Simulation summary

amorphous InGaZnO4, O atom (bonded to 3 In and 1 Ga; 3.59 Å from the defect) at interstitial H (charge -1; as a hydroxyl; nearest metals Ga at 2.7 Å, In at 2.8 Å, In at 2.8 Å, Zn at 2.9 Å and In at 2.9 Å) by LAK on r2SCAN geometries (remark: such values missed their lab check; a learned potential made the glass; it may ionize in a larger cell; metals trap two of the electrons, and in HSE06 such forms are almost never as stable as charge +1) -> ¹⁷O quadrupolar coupling constant C_Q -2.08 MHz
amorphous phase of In-Ga-Zn-O with 1:1:4 cation stoichiometry, O atom (bonded to 1 Ga and 3 Zn; to 1 Ga and 2 Zn without the defect; 2.60 Å from the defect) at an O vacancy holding two H (charge 0; as two H on metals; the missing O was bonded to 2 Ga and 1 Zn; nearest metals Zn at 1.9 Å, Ga at 1.9 Å, Ga at 2.1 Å, Ga at 3.0 Å and Ga at 3.1 Å) by HSE06 on r2SCAN geometries (remark: such values missed their lab check; a learned potential made the glass; includes a lasting rearrangement of the glass) -> ¹⁷O quadrupolar coupling constant C_Q -3.98 MHz
amorphous phase of In-Ga-Zn-O with 1:2:1 cation stoichiometry, O atom (bonded to 2 In and 2 Ga at 2.00 to 2.25 Å), defect-free, quenched sample 2 by HSE06 on r2SCAN geometries (remark: such values missed their lab check; a learned potential made the glass) -> ¹⁷O quadrupolar coupling constant C_Q 3.43 MHz
amorphous In-Ga-Zn oxide (In:Ga:Zn = 2:1:2), O atom (bonded to 1 In and 3 Zn at 1.95 to 2.20 Å), defect-free, quenched sample 3 by r2SCAN with semicore states (remark: such values missed their lab check; a learned potential made the glass; the sign means little, as η is near 1) -> ¹⁷O quadrupolar coupling constant C_Q 1.86 MHz
amorphous indium gallium oxide with an atomic In:Ga ratio of 1:1, O atom (bonded to 1 In and 2 Ga; 3.41 Å from the defect) at an O vacancy (charge 0; the missing O was bonded to 3 In; nearest metals In at 1.7 Å, In at 1.9 Å, In at 2.6 Å, Ga at 3.4 Å and Ga at 3.5 Å) by DFT-r2SCAN (remark: such values missed their lab check; a learned potential made the glass) -> ¹⁷O quadrupolar coupling constant C_Q 5.28 MHz, η (EFG) 0.37
amorphous phase of In-Ga-Zn-O with 2:1:1 cation stoichiometry, O atom (bonded to 1 In, 1 Ga and 1 Zn; 2.72 Å from the defect) at an O vacancy holding one H (charge -1; as H on metal; the missing O was bonded to 1 In and 2 Ga; nearest metals Ga at 1.9 Å, In at 2.0 Å, Ga at 2.7 Å, Zn at 3.1 Å and Zn at 3.3 Å) by HSE06 on r2SCAN geometries (remark: such values missed their lab check; a learned potential made the glass; it may ionize in a larger cell; metals trap two of the electrons, and in HSE06 such forms are almost never as stable as charge +1) -> ¹⁷O quadrupolar coupling constant C_Q 5.33 MHz
amorphous phase of In-Ga-Zn-O with 10:1:1 cation stoichiometry, O atom (bonded to 3 In and 1 Zn; 3.44 Å from the defect) at interstitial H (charge -1; as a hydroxyl; nearest metals In at 2.5 Å, In at 2.6 Å, In at 2.8 Å, In at 2.8 Å and Zn at 3.4 Å) by LAK on r2SCAN geometries (remark: such values missed their lab check; a learned potential made the glass; it may ionize in a larger cell; metals trap two of the electrons, and in HSE06 such forms are almost never as stable as charge +1) -> ¹⁷O quadrupolar coupling constant C_Q -2.78 MHz
amorphous phase of In-Ga-Zn-O with 3:1:2 cation stoichiometry, O atom (neighbours Zn at 1.85 Å (which has 4 O), In at 2.05 Å (4 O), In at 2.14 Å (6 O); 3.28 Å from the defect) at an O vacancy holding one H (charge +1; as H on metal; the missing O was bonded to 2 In and 1 Ga; nearest metals In at 2.0 Å, In at 2.4 Å, Ga at 2.4 Å, Ga at 3.2 Å and Zn at 3.5 Å) by LAK on r2SCAN geometries (remark: such values missed their lab check; a learned potential made the glass) -> ¹⁷O quadrupolar coupling constant C_Q 4.70 MHz, η (EFG) 0.65
amorphous indium gallium oxide with an atomic In:Ga ratio of 3:1, O atom (bonded to 3 In and 1 Ga; 3.43 Å from the defect) at interstitial H (charge -1; as H on metal; nearest metals Ga at 1.7 Å, In at 1.7 Å, Ga at 2.6 Å, In at 2.9 Å and In at 3.4 Å) by HSE06 on r2SCAN geometries (remark: such values missed their lab check; a learned potential made the glass; usually not the lowest form at this charge; includes a lasting rearrangement of the glass) -> ¹⁷O quadrupolar coupling constant C_Q 2.44 MHz
amorphous phase of In-Ga-Zn-O with 1:1:2 cation stoichiometry, O atom (bonded to 1 Ga and 3 Zn; 3.00 Å from the defect) at interstitial H (charge -1; as a hydroxyl; nearest metals Zn at 2.5 Å, In at 2.6 Å, Zn at 2.6 Å, Zn at 2.9 Å and Zn at 3.0 Å) by LAK on r2SCAN geometries (remark: such values missed their lab check; a learned potential made the glass; it may ionize in a larger cell; metals trap two of the electrons, and in HSE06 such forms are almost never as stable as charge +1; includes a lasting rearrangement of the glass) -> ¹⁷O quadrupolar coupling constant C_Q -0.94 MHz
amorphous phase of In-Ga-Zn-O with 1:3:2 cation stoichiometry, O atom (bonded to 1 In, 1 Ga and 1 Zn; 2.94 Å from the defect) at interstitial H (charge -1; as H on metal; nearest metals Ga at 1.6 Å, Ga at 2.4 Å, Zn at 2.4 Å, Ga at 2.8 Å and Zn at 2.9 Å) by HSE06 on r2SCAN geometries (remark: such values missed their lab check; a learned potential made the glass; usually not the lowest form at this charge; includes a lasting rearrangement of the glass) -> ¹⁷O quadrupolar coupling constant C_Q 5.50 MHz
amorphous indium zinc oxide with an atomic In:Zn ratio of 1:1, O atom (bonded to 4 In; 3.98 Å from the defect) at interstitial H (charge +1; as a hydroxyl; nearest metals Zn at 2.3 Å, Zn at 2.5 Å, In at 2.6 Å, Zn at 2.9 Å and In at 2.9 Å) by LAK on r2SCAN geometries (remark: such values missed their lab check; a learned potential made the glass; the sign means little, as η is near 1) -> ¹⁷O quadrupolar coupling constant C_Q -2.50 MHz
amorphous In-Ga-Zn oxide (In:Ga:Zn = 1:4:1), O atom (bonded to 2 Ga and 1 Zn at 1.85 to 2.04 Å), defect-free, quenched sample 1 by LAK on r2SCAN geometries (remark: such values missed their lab check; a learned potential made the glass) -> ¹⁷O quadrupolar coupling constant C_Q 4.63 MHz
amorphous phase of In-Ga-Zn-O with 1:3:6 cation stoichiometry, O atom (bonded to 2 In, 1 Ga and 1 Zn; 3.34 Å from the defect) at an O vacancy (charge +2; the missing O was bonded to 1 In, 1 Ga and 1 Zn; nearest metals Ga at 2.3 Å, Zn at 2.4 Å, In at 2.5 Å, Ga at 2.7 Å and Zn at 3.2 Å) by HSE06 on r2SCAN geometries (remark: such values missed their lab check; a learned potential made the glass) -> ¹⁷O quadrupolar coupling constant C_Q 5.00 MHz
amorphous phase of In-Ga-Zn-O with 5:1:3 cation stoichiometry, O atom (bonded to 1 In, 1 Ga and 2 Zn; 3.09 Å from the defect) at an O vacancy (charge +2; the missing O was bonded to 2 In and 2 Zn; nearest metals In at 2.4 Å, Zn at 2.5 Å, Zn at 2.5 Å, In at 2.7 Å and Zn at 3.0 Å) by HSE06 on r2SCAN geometries (remark: such values missed their lab check; a learned potential made the glass) -> ¹⁷O quadrupolar coupling constant C_Q 2.71 MHz
amorphous In-Ga oxide (In:Ga = 1:2), O atom (bonded to 2 In and 1 Ga at 1.85 to 2.14 Å), defect-free, quenched sample 1 by LAK on r2SCAN geometries (remark: such values missed their lab check; a learned potential made the glass) -> ¹⁷O quadrupolar coupling constant C_Q 3.89 MHz